Calculated properties

vdW-DF-cx run on WCoIr (Imma) (remark: doubtful: it includes the strain energy of another functional's geometry) finished: energy of mixing ΔE_mix (reference states: WCo₂ and WIr₂, both in space group Fd3̄m) = -99.50 meV per atom